First-principles data

Formula	Symmetry	System	Functional	Remark	Result
Mo4W5	P-3m1	+3% shear strain between [1-100] and [0001]	r²SCAN	-	D(E) averaged from about 0.2 eV below to about 0.2 eV above EF 0.476 states/eV per atom; strain-induced change in total energy 6.593 meV/atom; σ_shear 4.680 GPa
Ga5N4Sb	I-4m2	-	TASK	doubtful	D(E) averaged from about 0.2 eV below to about 0.2 eV above EF 0.155 states/eV per atom
MgAu2ZnAl	P3m1	-	r²SCAN	-	D(E) averaged from about 0.2 eV below to about 0.2 eV above EF 0.228 states/eV per atom; directionally averaged bare plasma frequency 6.158 eV; basal-plane Drude plasma energy ħω_p 6.294 eV; intraband plasma frequency ωp (E ∥ c) 5.877 eV; direction-averaged ρλ 14.40 10⁻¹⁶ Ω m²; ab-plane ρ × λ 13.88 10⁻¹⁶ Ω m²
Sc2Si	P4/nmm	-	r²SCAN	-	D(E) averaged from about 0.2 eV below to about 0.2 eV above EF 0.642 states/eV per atom; directionally averaged bare plasma frequency 2.317 eV; basal-plane Drude plasma energy ħω_p 2.326 eV; intraband plasma frequency ωp (E ∥ c) 2.300 eV; direction-averaged ρλ 24.80 10⁻¹⁶ Ω m²; ab-plane ρ × λ 23.03 10⁻¹⁶ Ω m²